r²SCAN gives the fluorite-type magnesium fluoride (111) surface a surface energy γ of 0.5 J m-2.
r²SCAN gives C₁₈Nb₁₃Yb₆ [R-3m, #166] a formation energy from the elements of -0.5 eV per atom.
r²SCAN gives ScSn₂ [P6₂22, #180] a shear modulus G of 37 GPa and a Young's modulus of elasticity of 96 GPa.
r²SCAN+U+rVV10 gives Fe₆O₇ [P1, #1] a mass per unit volume of 5.30 g cm⁻³ and a decomposition energy (negative if stable) of 74 meV atom⁻¹.
r²SCAN predicts that Lu2W3O12 [Ia-3d] has a formation energy from the elements of -2.8 eV per atom.
G0W0 from r²SCAN predicts that tetragonal BaO2 [I4/mmm] (start: r²SCAN) has a minimum direct G0W0 band gap (r2SCAN starting point) of 4.72 eV and a lowest direct bandgap relative to the fundamental bandgap (one-shot GW from r2SCAN) of 0.00 eV.
r²SCAN predicts that BiO₁₂Sb₂Ta₃ [C2/c, #15] has a formation energy from the elements of -2.4 eV per atom.
r²SCAN gives thallium metavanadate (TlVO₃) [Pbcm, #57] a volume of 17 Å³/atom.
the study of adsorption in HSE06+D4 (starting from r²SCAN's structures) gives the SiSnSr₄ (0001) surface [R-3m, #166] a ΔE_ads of S (HSE06-D4) of -1.97 eV.
r²SCAN predicts that the Ca₂LaMoNO₅ (010) surface [Cmc2₁, #36] has a surface energy γ of 0.8 J m-2.
r²SCAN gives B₃CSc₂ [P6/mmm, #191] a mass per unit volume of 3.93 g cm⁻³, a decomposition energy (negative if stable) of -27 meV atom⁻¹, a crystal binding energy relative to isolated atoms of 6.53 eV per atom and a D(EF) of 0.23 per eV per atom.
r²SCAN+rVV10 predicts that Ba2TeS [R-3m] has a volume of 38 Å³/atom.
HSE gives H₆KMg₂Na [R32, #155] a computed band gap of 3.8 eV.
r²SCAN predicts that the (001) face of cesium tellurate (Cs₂TeO₄) [Pnma, #62] has an IP of 5.8 eV.
the learned potential PET-OMATPES, at its own relaxed structure and not DFT's predicts that Ba₁₄CuO₄₂Sr₆U₇ [P-1, #2] has a volume after relaxation with a machine learning potential of 17.07 Å³/atom, a formation energy from a machine learning potential at its own optimized geometries of -3.289 eV per atom and a MLIP energy above competing phases (MLIP-relaxed structures) of 17 meV atom⁻¹.
r²SCAN gives the (0001) face of magnesium hydride (MgH₂) [P-3m1, #164] a surface energy γ of 0.0 J m-2.
r²SCAN predicts that Be₂CuGaSe₄ [I-42m, #121] has a volume of 19 Å³/atom.
the study of adsorption in HSE06+D4 (starting from r²SCAN's structures) predicts that the (001) surface of Y2PbSnGe2 [Pmmn] has a ΔE_ads of O (HSE06-D4) of 0.55 eV.
r²SCAN gives Co₃IrZr₂ [R-3m, #166] a net spin moment of 0.7 Bohr magnetons per atom.
r²SCAN predicts that Ti6RhGa [P4/mmm] has a volume of 16 Å³/atom.
r²SCAN predicts that the (201) surface of Lu2Si3O3N4 [P-421m] has a surface energy γ of 1.8 J m-2.
r²SCAN predicts that Ti6NiPd [F4132] (remark: the magnetic order is undecided) has a net spin moment of 0.0 Bohr magnetons per atom.
r²SCAN predicts that the Ge₂TeZn (0001) surface [P-3m1, #164] has a surface energy γ of 0.1 J m-2.
the study of doping limits (r²SCAN+rVV10, against HSE06's band edges) gives Li₃RbSb₂Sc₂Te₂ [R3m, #160] a p-type Fermi level limit above Ev of -0.17 eV and an n-type dopability limit below the conduction-band minimum (CBM) of 0.13 eV.
r²SCAN predicts that Hf6Pd16Si7 [Fm-3m] has a net spin moment of 0.0 Bohr magnetons per atom.
r²SCAN gives BiCa₃CuO₁₂Ti₃ [P1, #1] a formation energy from the elements of -2.8 eV per atom.
r²SCAN predicts that Nb₂Ni₂Pt₃Ta₂ [Cmmm, #65] has a compression modulus of 250 GPa.
r²SCAN predicts that Ca2YTh3Sb6 [C2/m] has a mass per unit volume of 6.86 g cm⁻³, a decomposition energy (negative if stable) of 2 meV atom⁻¹, a crystal binding energy relative to isolated atoms of 4.69 eV per atom and a D(EF) of 0.24 per eV per atom.
r²SCAN+rVV10 predicts that B₂O₆Te [P-1, #2] has a compression modulus of 53 GPa.
r²SCAN+rVV10 gives LuAcS3 [Pnma] a formation energy from the elements of -2.5 eV per atom.
r²SCAN predicts that Cs3Pa3As2P4 [P-3m1] has a shear modulus G of 24 GPa and a Young's modulus of elasticity of 61 GPa.
r²SCAN predicts that the Li₁₀Mg₃N₁₀Zn₇ (100) surface [P-4m2, #115] has an IP of 3.6 eV.